La2GaAlO6 [C2/m] by r²SCAN -> mean La on-site force constant 189 N/m, mean Ga on-site force constant 294 N/m, mean Al on-site force constant 304 N/m, mean O on-site force constant 190 N/m
CuGePS [R3m] by r²SCAN -> mean Cu on-site force constant 88 N/m, mean Ge on-site force constant 206 N/m, mean P on-site force constant 189 N/m, mean S on-site force constant 167 N/m
HfAu [P4/nmm] by r²SCAN -> mean Hf on-site force constant 175 N/m, mean Au on-site force constant 112 N/m
Ba2FeInO5 [Imma] by r2SCAN+U -> mean Ba on-site force constant 102 N/m, mean Fe on-site force constant 354 N/m, mean In on-site force constant 253 N/m, mean O on-site force constant 151 N/m
Nd2Ta2O7Cl2 [C2/m] by r²SCAN -> mean Nd on-site force constant 199 N/m, mean Ta on-site force constant 511 N/m, mean O on-site force constant 215 N/m, mean Cl on-site force constant 84 N/m
EuCuP [P63/mmc] by r²SCAN -> mean Eu on-site force constant 86 N/m, mean Cu on-site force constant 95 N/m, mean P on-site force constant 125 N/m
NbSe3 [P21/m] by r2SCAN+rVV10 -> mean Nb on-site force constant 240 N/m, mean Se on-site force constant 137 N/m
ZnGa2Se2S2 [C2] by r²SCAN -> mean Zn on-site force constant 100 N/m, mean Ga on-site force constant 172 N/m, mean Se on-site force constant 143 N/m, mean S on-site force constant 146 N/m
NiCu7 [Fm-3m] by r²SCAN -> mean Ni on-site force constant 134 N/m, mean Cu on-site force constant 128 N/m
Sr2YCu2AlO7 [Ima2] by r²SCAN -> mean Sr on-site force constant 115 N/m, mean Y on-site force constant 175 N/m, mean Cu on-site force constant 238 N/m, mean Al on-site force constant 446 N/m, mean O on-site force constant 181 N/m
BaSn2S3 [P21/m] by r2SCAN+rVV10 -> mean Ba on-site force constant 67 N/m, mean Sn on-site force constant 101 N/m, mean S on-site force constant 85 N/m
CuIrSiS4 [Imma] by r²SCAN -> mean Cu on-site force constant 73 N/m, mean Ir on-site force constant 388 N/m, mean Si on-site force constant 193 N/m, mean S on-site force constant 208 N/m
IOF3 [P212121] by r2SCAN+rVV10 -> mean I on-site force constant 608 N/m, mean O on-site force constant 235 N/m, mean F on-site force constant 128 N/m
MgZn3O4 [Cm] by r²SCAN -> mean Mg on-site force constant 218 N/m, mean Zn on-site force constant 177 N/m, mean O on-site force constant 206 N/m
Ag2HgGeS4 [I-42m] by r²SCAN -> mean Ag on-site force constant 46 N/m, mean Hg on-site force constant 59 N/m, mean Ge on-site force constant 231 N/m, mean S on-site force constant 130 N/m
SrGaSbO5 [C2/c] by r²SCAN -> mean Sr on-site force constant 132 N/m, mean Ga on-site force constant 360 N/m, mean Sb on-site force constant 595 N/m, mean O on-site force constant 235 N/m
Mg6FeO8 [Fm-3m] by r2SCAN+U -> mean Mg on-site force constant 188 N/m, mean Fe on-site force constant 545 N/m, mean O on-site force constant 215 N/m
SbB3O6 [C2] by r²SCAN -> mean Sb on-site force constant 290 N/m, mean B on-site force constant 600 N/m, mean O on-site force constant 410 N/m
LiTmSiO4 [Pnma] by r²SCAN -> mean Li on-site force constant 40 N/m, mean Tm on-site force constant 272 N/m, mean Si on-site force constant 745 N/m, mean O on-site force constant 284 N/m
CuZn2F6 [P21/c] by r²SCAN -> mean Cu on-site force constant 244 N/m, mean Zn on-site force constant 171 N/m, mean F on-site force constant 113 N/m
CaAl2As2 [R-3m] by r²SCAN -> mean Ca on-site force constant 72 N/m, mean Al on-site force constant 130 N/m, mean As on-site force constant 135 N/m
GeSi2O6 [C2/c] by r²SCAN -> mean Ge on-site force constant 640 N/m, mean Si on-site force constant 772 N/m, mean O on-site force constant 383 N/m
SrAlON [Pca21] by r²SCAN -> mean Sr on-site force constant 116 N/m, mean Al on-site force constant 373 N/m, mean O on-site force constant 136 N/m, mean N on-site force constant 316 N/m
Ni2GeO4 [Fd-3m] by r2SCAN+U -> mean Ni on-site force constant 224 N/m, mean Ge on-site force constant 513 N/m, mean O on-site force constant 245 N/m